Computed values

Task: estimate the r2SCAN+rVV10 result for the reaction Te-O + NH3 → Te-NH2 + H-O of one molecule with one Te-O bond in TeO2 in non-crystalline form (at one 1.84 Å bond picked for a low transition state, with the attacked Te bonded to 4 O, and the leaving O to 1 Te, in the product) (remark: a learned potential made the glass; the attacked bond doesn't fully break).
Answer: net charge on the attacked Te by Bader partitioning 2.33 e, Bader charge of the leaving oxygen -1.20 e, Bader effective charge of the N atom originating from the molecule -1.36 e and Bader charge of the transferred hydrogen 0.60 e